We ran r2SCAN meta-GGA on EuClF (P4/nmm) and found that its volume per atom is 19.4 Å³/atom.

When trigonal Ca4Mn2As2Te3 (P-3m1) is calculated with HSE06 hybrid DFT, the calculated lowest direct bandgap is 2.23 eV.

When Ruddlesden-Popper SrSm2Al2O7 is calculated with r2SCAN meta-GGA, the formation energy is -3.54 eV per atom.

We ran r²SCAN+rVV10 on tetragonal TlCuTe (P4/nmm) and found that its volume per atom is 25.9 Å³/atom.